Cu2Co8Ni (C2/m)
functional: PET-OMat-S (machine-learned potential)
compression modulus: 181 GPa

SrCaY4O8 (F-43m)
functional: DFT (r2SCAN)
compression modulus: 118 GPa

C1 N1 O1 Ti6 (P4_2nm, no. 102)
functional: DFT (r2SCAN)
compression modulus: 202 GPa

Ge2 Mo1 Si2 Ti1 (F222, no. 22)
functional: DFT (r2SCAN)
compression modulus: 154 GPa

Pt1 S6 V2 (C2/m, no. 12)
functional: rVV10
compression modulus: 49 GPa

ScPtAu (I4mm)
functional: PET-OMat-S (machine-learned potential)
compression modulus: 126 GPa

Bi4 U1 Y3 (Pm-3m, no. 221)
functional: DFT (LDA)
compression modulus: 67 GPa

Ni2 O4 Si1 (Fd-3m, no. 227)
functional: DFT (r2SCAN)
compression modulus: 228 GPa
experiment: bulk modulus = 214 GPa (spinel (γ), 298 K, isothermal, K0' set to 4.0, X-ray diffraction)

Ag1 Ca2 N1 (Cmcm, no. 63)
functional: DFT (PBEsol)
compression modulus: 57 GPa

N5 O1 Zr6 (C2/m, no. 12)
functional: MACE-MPA-0 (machine-learned potential)
compression modulus: 230 GPa

Cr2 Mn1 V1 (F-43m, no. 216)
functional: DFT (PBEsol)
compression modulus: 268 GPa

Ag2 In2 Se3 Te1 (C2, no. 5)
functional: PET-MAD-S 1.6+D3(BJ) (machine-learned potential)
compression modulus: 47 GPa